Computed values

cubic VMnFeCo (space group F-43m) / DFT-r2SCAN / bare Drude plasma energy 3.88 eV / energy of the lowest plasmon mode 15.31 eV / absorptance averaged over the solar spectrum in the opaque limit 43 % / daylight transmittance of a 10 nm film 15 % / mean imaginary part of the interband dielectric function from 800 to 2500 nm 25
orthorhombic Pd2SnSb (space group Pmma) / DFT-r2SCAN / bare Drude plasma energy 6.25 eV / smallest eigenvalue of the unscreened plasma frequency tensor 5.98 eV / energy of the lowest plasmon mode 14.62 eV / Q_LSP (−ε′/ε″) at 633 nm 0.78 / absorptance averaged over the solar spectrum in the opaque limit 30 % / daylight transmittance of a 10 nm film 29 %
monoclinic In2Ga (space group C2/m) / DFT-r2SCAN / bare Drude plasma energy 9.69 eV / smallest eigenvalue of the unscreened plasma frequency tensor 9.50 eV / energy of the lowest plasmon mode 11.76 eV / Q_LSP (−ε′/ε″) at 633 nm 1.7 / absorptance averaged over the solar spectrum in the opaque limit 12 % / daylight transmittance of a 10 nm film 12 %
SrPd2GeSb (space group P4/nmm) / DFT-r2SCAN / bare Drude plasma energy 5.01 eV / smallest eigenvalue of the unscreened plasma frequency tensor 3.99 eV / energy of the lowest plasmon mode 12.72 eV / Q_LSP (−ε′/ε″) at 633 nm 0.97 / absorptance averaged over the solar spectrum in the opaque limit 35 % / daylight transmittance of a 10 nm film 51 %
rhombohedral In2Ta2NbS6 (space group R32) / DFT-r2SCAN / bare Drude plasma energy 2.11 eV / smallest eigenvalue of the unscreened plasma frequency tensor 0.48 eV / energy of the lowest plasmon mode 19.46 eV / absorptance averaged over the solar spectrum in the opaque limit 66 % / daylight transmittance of a 10 nm film 48 % / energy width ΔE of the hyperbolic window 0.30 eV
hexagonal CrPdAs (space group P-62m) / DFT-r2SCAN / bare Drude plasma energy 2.49 eV / smallest eigenvalue of the unscreened plasma frequency tensor 2.17 eV / energy of the lowest plasmon mode 16.49 eV / absorptance averaged over the solar spectrum in the opaque limit 49 % / daylight transmittance of a 10 nm film 22 % / energy width ΔE of the hyperbolic window 0.00 eV
orthorhombic YNi2Cu10 (space group Fmmm) / DFT-r2SCAN / bare Drude plasma energy 4.57 eV / smallest eigenvalue of the unscreened plasma frequency tensor 4.12 eV / Q_LSP (−ε′/ε″) at 633 nm 0.46 / absorptance averaged over the solar spectrum in the opaque limit 31 % / daylight transmittance of a 10 nm film 25 % / energy width ΔE of the hyperbolic window 0.00 eV
Rb5Au2Te (space group I4/mcm) / DFT-r2SCAN / bare Drude plasma energy 1.45 eV / smallest eigenvalue of the unscreened plasma frequency tensor 1.19 eV / energy of the lowest plasmon mode 0.83 eV / transparency bandwidth above the plasmon resonance 0.00 eV / absorptance averaged over the solar spectrum in the opaque limit 79 % / daylight transmittance of a 10 nm film 83 %